tetragonal Sc4ZrPd5(110) (space group #123), 4.6 Å film; HSE; E_vac − EF 3.4 eV
tetragonal Ti3Ru2Pt(101) (space group #123), 11.7 Å film; r²SCAN; E_vac − EF 3.7 eV
Rb2MnCu2Te4, (110) film, about 8 Å thick (on the ordered crystal's own axes), with S for the outermost Te; SOGGA; E_vac − EF 3.9 eV
tetragonal Ti2MoAu(110) (space group #123), 4.5 Å film; r²SCAN+SOC; E_vac − EF 4.3 eV
monoclinic Pd5AuIn6(001) (space group #10), 7.0 Å film; GGA-PBEsol; E_vac − EF 4.5 eV
YScAs (space group P4/nmm), (101) surface, 14.4 Å film; HISS; E_vac − EF 2.8 eV
tetragonal VFeGa(110) (space group #107), 10.0 Å film; HSE; E_vac − EF 4.6 eV
BaSrIn (space group F-43m), (110) surface, 14.4 Å film; mTASK (remark: doubtful: the run may have ended in a false, metastable or unconverged electronic or spin state); E_vac − EF 2.1 eV
Mg8Ag6Sn, (10-11) surface slab, about 13 Å thick (on the ordered crystal's own axes); HSE; E_vac − EF 4.0 eV
tetragonal Ti5AlPb2(100) (space group #140), 10.6 Å film; r²SCAN; E_vac − EF 4.3 eV
trigonal Au6GeBi2(0001) (space group #164), 5.8 Å film; SCAN+rVV10; E_vac − EF 5.0 eV
monoclinic In2Al(001) (space group #15), 6.7 Å film; HISS; E_vac − EF 4.2 eV
orthorhombic WRuO4(100) (space group #65), 10.2 Å film; GGA-PBEsol; E_vac − EF 5.6 eV
PtCu4 (space group I4/m), (001) surface, 7.4 Å film; r²SCAN+SOC (remark: doubtful: the k-mesh, or the interpolation on it, may be too coarse); E_vac − EF 4.8 eV
hexagonal Sc3Zr(11-20) (space group #187), 9.8 Å film; HISS; E_vac − EF 3.3 eV
Ca3Pt2Au (space group Cmmm), (100) surface, 7.4 Å film; GGA-PBEsol; E_vac − EF 3.1 eV
HoAu2In (space group Fm-3m), (110) surface, 9.8 Å film; GGA-PBEsol; E_vac − EF 3.8 eV
IrCo2Ni, (11-20) film, about 8 Å thick; HISS (remark: doubtful: the run may have ended in a false, metastable or unconverged electronic or spin state); E_vac − EF 4.4 eV
monoclinic Pt4CuSn(100) (space group #12), 8.8 Å film; HSE; E_vac − EF 5.1 eV
C40 niobium disilicide(0001), 11.0 Å film; GGA-PBEsol; E_vac − EF 4.1 eV [measured: NbSi2 (P6222): work function 4.2 eV]
monoclinic Sc8FeCu2(110) (space group #12), 4.5 Å film; LDA; E_vac − EF 3.0 eV
cubic ErTl(110) (space group #221), 10.6 Å film; r²SCAN (remark: doubtful: the cells may be in different spin or electronic states, so their differences needn't come from the stated change); E_vac − EF 3.6 eV
NiAs-type palladium monotelluride(10-10), 3.6 Å film; SOGGA; E_vac − EF 4.6 eV
Nb2CoAl3 (space group P63/mmc), (10-10) surface, 13.3 Å film; WC; E_vac − EF 3.8 eV